Computed values

When GeO$_{4}$Si (space group C222$_{1}$) is calculated with DFT (PBEsol), the mass density is 3.126 g/cm³, the average nearest-neighbour interatomic distance is 1.648 Å, the lattice parameter a is 7.065 Å, the unit cell dimension b is 7.070 Å, the c-axis length is 7.007 Å and the average distance between Ge and its 4 nearest neighbours is 1.744 Å.
When GeO$_{16}$Si$_{6}$Sn (space group C2/m) is calculated with DFT (PBEsol), the mass density is 4.944 g/cm³, the average nearest-neighbour interatomic distance is 1.798 Å, the lattice parameter a is 12.06 Å, the unit cell dimension b is 5.590 Å, the c-axis length is 8.574 Å and the interaxial angle β in the conventional cell is 134.3 deg.
When F$_{3}$MgN$_{3}$Pd$_{3}$ (space group Pm) is calculated with DFT (PBE), the mass density is 5.373 g/cm³, the average nearest-neighbour interatomic distance is 1.925 Å, the lattice parameter a is 6.233 Å, the unit cell dimension b is 3.078 Å, the c-axis length is 7.655 Å and the interaxial angle β in the conventional cell is 111.3 deg.
In the lab, ZnSiO3 (ilmenite, R-3) shows a density of 5.253 g/cm³ (X-ray density, powder X-ray diffraction). We ran DFT (PBEsol) on ZnSiO3 (space group C2/m) and found that its mass density is 4.944 g/cm³, its average nearest-neighbour interatomic distance is 1.766 Å, its lattice parameter a is 12.19 Å, its unit cell dimension b is 2.822 Å, its c-axis length is 5.728 Å and its interaxial angle β in the conventional cell is 105.4 deg.
When SSe$_{2}$TeZn$_{4}$ (space group Pm) is calculated with DFT (PBEsol), the mass density is 5.245 g/cm³, the average nearest-neighbour interatomic distance is 2.411 Å, the lattice parameter a is 6.949 Å, the unit cell dimension b is 4.021 Å, the c-axis length is 6.953 Å and the interaxial angle β in the conventional cell is 109.3 deg.
When Ag4BC3 (space group P-6m2) is calculated with r2SCAN meta-GGA, the mass density is 7.195 g/cm³, the average nearest-neighbour interatomic distance is 2.025 Å, the lattice parameter a is 4.828 Å, the c-axis length is 5.469 Å, the average distance between B and its 2 nearest neighbours is 1.433 Å and the average distance between C and its 2 nearest neighbours is 1.345 Å.
We ran r2SCAN meta-GGA on In6P2Sb3As (space group Pmm2) and found that its mass density is 5.358 g/cm³, its average nearest-neighbour interatomic distance is 2.665 Å, its lattice parameter a is 4.428 Å, its unit cell dimension b is 13.30 Å, its c-axis length is 6.269 Å and its average distance between As and its 4 nearest neighbours is 2.682 Å.
We ran DFT (PBEsol) on AuCuInSn (space group P3m1) and found that its mass density is 10.26 g/cm³, its average nearest-neighbour interatomic distance is 2.667 Å, its average distance between Sn and its 6 nearest neighbours is 2.755 Å and its average distance between In and its 6 nearest neighbours is 2.753 Å.
We ran DFT (PBEsol) on Al3GaAs2Sb2 (space group Pmm2) and found that its mass density is 4.359 g/cm³, its average nearest-neighbour interatomic distance is 2.527 Å, its lattice parameter a is 4.187 Å, its unit cell dimension b is 8.375 Å, its c-axis length is 5.910 Å and its average distance between Al and its 4 nearest neighbours is 2.565 Å.
When Cd4Te3Se (space group P-43m) is calculated with r2SCAN meta-GGA, the mass density is 5.635 g/cm³, the average nearest-neighbour interatomic distance is 2.744 Å, the lattice parameter a is 6.452 Å, the average distance between Te and its 4 nearest neighbours is 2.829 Å and the average distance between Se and its 4 nearest neighbours is 2.694 Å.
When Cd2Zn2Te3Se (space group R3m) is calculated with DFT-LDA, the mass density is 5.942 g/cm³, the average nearest-neighbour interatomic distance is 2.603 Å, the lattice parameter a is 4.323 Å, the c-axis length is 42.33 Å, the average distance between Te and its 4 nearest neighbours is 2.679 Å and the average distance between Se and its 4 nearest neighbours is 2.572 Å.
When AgCl$_{4}$Li$_{2}$Na (space group R3m) is calculated with DFT (PBEsol), the mass density is 3.170 g/cm³, the average nearest-neighbour interatomic distance is 2.636 Å, the lattice parameter a is 3.745 Å, the c-axis length is 37.07 Å, the average distance between Li and its 6 nearest neighbours is 2.587 Å and the average distance between Na and its 6 nearest neighbours is 2.746 Å.
We ran DFT-LDA on Ge$_{2}$PbSi$_{2}$Sn$_{3}$ (space group Fmm2) and found that its mass density is 5.774 g/cm³, its average nearest-neighbour interatomic distance is 2.540 Å, its lattice parameter a is 8.389 Å, its unit cell dimension b is 8.569 Å, its c-axis length is 12.24 Å and its average distance between Sn and its 4 nearest neighbours is 2.684 Å.
We ran DFT (PBEsol) on Br$_{3}$CsHf (space group P6$_{3}$/mmc) and found that its mass density is 5.841 g/cm³, its average nearest-neighbour interatomic distance is 2.924 Å, its lattice parameter a is 7.961 Å, its c-axis length is 5.709 Å and its average distance between Hf and its 8 nearest neighbours is 2.773 Å.
When ScAlB10N12 (space group Imm2) is calculated with PBE+D3(BJ), the mass density is 2.540 g/cm³, the average nearest-neighbour interatomic distance is 1.493 Å, the lattice parameter a is 7.944 Å, the unit cell dimension b is 12.54 Å, the c-axis length is 4.571 Å and the average distance between Al and its 3 nearest neighbours is 1.753 Å.
We ran rVV10 on Ge$_{4}$S$_{2}$SeTe (space group Pm) and found that its mass density is 4.654 g/cm³, its average nearest-neighbour interatomic distance is 2.538 Å, its lattice parameter a is 4.590 Å, its unit cell dimension b is 3.923 Å, its c-axis length is 11.12 Å and its interaxial angle β in the conventional cell is 91.01 deg.
We ran DFT (PBE) on Al$_{2}$AsGa$_{8}$P$_{3}$Sb$_{6}$ (space group P1) and found that its mass density is 4.770 g/cm³, its average nearest-neighbour interatomic distance is 2.518 Å, its lattice parameter a is 7.268 Å, its unit cell dimension b is 8.422 Å, its c-axis length is 9.405 Å and its average distance between As and its 4 nearest neighbours is 2.525 Å.
We ran r2SCAN meta-GGA on Ga6P3Sb2As (space group Pm) and found that its mass density is 4.927 g/cm³, its average nearest-neighbour interatomic distance is 2.420 Å, its lattice parameter a is 7.005 Å, its unit cell dimension b is 4.039 Å, its c-axis length is 9.884 Å and its interaxial angle β in the conventional cell is 90.04 deg.
When Mo$_{2}$Nb$_{2}$SSe$_{5}$ (space group Pm) is calculated with r2SCAN meta-GGA, the mass density is 6.776 g/cm³, the average nearest-neighbour interatomic distance is 2.524 Å, the lattice parameter a is 6.624 Å, the unit cell dimension b is 3.378 Å, the c-axis length is 9.172 Å and the interaxial angle β in the conventional cell is 106.1 deg.
We ran DFT (PBEsol) on Cd2Mg3Zn5Te10 (space group Pm) and found that its mass density is 5.127 g/cm³, its average nearest-neighbour interatomic distance is 2.679 Å, its lattice parameter a is 7.691 Å, its unit cell dimension b is 4.422 Å, its c-axis length is 18.29 Å and its interaxial angle β in the conventional cell is 98.32 deg.
We ran DFT (PBEsol) on O$_{9}$RuSr$_{3}$Zr$_{2}$ (space group P$\bar{3}$m1) and found that its mass density is 5.758 g/cm³, its average nearest-neighbour interatomic distance is 2.169 Å, its lattice parameter a is 5.725 Å, its c-axis length is 7.014 Å and its average distance between Zr and its 6 nearest neighbours is 2.056 Å.
When AgAuMg$_{2}$ (space group P4/mmm) is calculated with DFT (PBEsol), the mass density is 8.430 g/cm³, the average nearest-neighbour interatomic distance is 2.828 Å, the average distance between Au and its 8 nearest neighbours is 2.828 Å and the average distance between Ag and its 8 nearest neighbours is 2.828 Å.
When CoF$_{8}$Mn$_{2}$Zn (space group P2/m) is calculated with DFT (PBE), the mass density is 4.136 g/cm³, the average nearest-neighbour interatomic distance is 2.077 Å, the lattice parameter a is 4.866 Å, the unit cell dimension b is 3.276 Å, the c-axis length is 9.727 Å and the interaxial angle β in the conventional cell is 90.35 deg.
When AlAs$_{3}$Ga$_{2}$ (space group Pm) is calculated with r2SCAN meta-GGA, the mass density is 4.751 g/cm³, the average nearest-neighbour interatomic distance is 2.453 Å, the lattice parameter a is 6.942 Å, the unit cell dimension b is 4.013 Å, the c-axis length is 9.817 Å and the interaxial angle β in the conventional cell is 90.07 deg.
When Cd$_{3}$STe$_{3}$Zn (space group R3m) is calculated with DFT (PBEsol), the mass density is 5.648 g/cm³, the average nearest-neighbour interatomic distance is 2.551 Å, the lattice parameter a is 8.815 Å, the c-axis length is 10.71 Å, the average distance between Te and its 4 nearest neighbours is 2.754 Å and the average distance between S and its 4 nearest neighbours is 2.528 Å.
When Ti2GeO6 (space group C2) is calculated with r2SCAN meta-GGA, the mass density is 2.967 g/cm³, the average nearest-neighbour interatomic distance is 1.772 Å, the lattice parameter a is 9.055 Å, the unit cell dimension b is 5.574 Å, the c-axis length is 5.872 Å and the interaxial angle β in the conventional cell is 93.09 deg.
When Ga4TeSSe2 (space group P3m1) is calculated with PBE+D3(BJ), the mass density is 4.957 g/cm³, the average nearest-neighbour interatomic distance is 2.467 Å, the lattice parameter a is 3.815 Å, the c-axis length is 15.86 Å, the average distance between Te and its 3 nearest neighbours is 2.608 Å and the average distance between S and its 3 nearest neighbours is 2.412 Å.
When CrMo (space group Pm$\bar{3}$m) is calculated with DFT (PBE) (remark: doubtful), the mass density is 8.953 g/cm³, the average nearest-neighbour interatomic distance is 2.612 Å, the average distance between Cr and its 8 nearest neighbours is 2.612 Å and the average distance between Mo and its 8 nearest neighbours is 2.612 Å.
When Nb4P4SeS3 (space group C2) is calculated with DFT (PBEsol), the mass density is 5.771 g/cm³, the average nearest-neighbour interatomic distance is 2.458 Å, the lattice parameter a is 5.823 Å, the unit cell dimension b is 12.00 Å, the c-axis length is 5.820 Å and the interaxial angle β in the conventional cell is 108.4 deg.
We ran DFT (PBEsol) on Lu$_{3}$Mg$_{2}$Y (space group C2) and found that its mass density is 6.857 g/cm³, its average nearest-neighbour interatomic distance is 3.306 Å, its lattice parameter a is 10.10 Å, its unit cell dimension b is 5.775 Å, its c-axis length is 6.457 Å and its interaxial angle β in the conventional cell is 121.6 deg.
When Ba$_{2}$CdGe$_{4}$SiSr (space group Cm) is calculated with DFT (PBEsol), the mass density is 5.653 g/cm³, the average nearest-neighbour interatomic distance is 2.810 Å, the lattice parameter a is 12.52 Å, the unit cell dimension b is 4.344 Å, the c-axis length is 9.041 Å and the interaxial angle β in the conventional cell is 108.6 deg.
When Li2TaNbO6 (space group Fm-3m) is calculated with DFT (PBEsol), the mass density is 5.257 g/cm³, the average nearest-neighbour interatomic distance is 2.125 Å, the lattice parameter a is 7.856 Å and the average distance between Li and its 12 nearest neighbours is 2.777 Å.